With rev-vdW-DF2, we obtain for the band of the symmetric Si-Cl stretch of Cl bonded to Si (mixed with the Ge-Si stretch of Si bonded to three Cl and Ge; skeletal bend at Si bonded to three Cl and Ge; one mode per cell) at the reacting site after the step SiCl2(g) + Cl* → SiCl3* (at a surface Ge atom next to Ge) on Si(001)-(2×1) surface covered with adsorbed chlorine (2.4 nm² cell) (remark: the product may have lower forms) a harmonic wavenumber of 489 cm-1.
With r2SCAN meta-GGA, we obtain for the Zr-H pair (Zr$_\text{Si}$–H$_\text{i}$) in α-quartz SiO$_{2}$ (charge -1, C1 symmetry, local vibrational mode: the 4th highest of 4, mostly of atoms other than the defect's H, in a phonon gap) (remark: its lab check passed, but had no case like this; may lie within the host's longitudinal optical band) a harmonic wavenumber of 905 cm-1.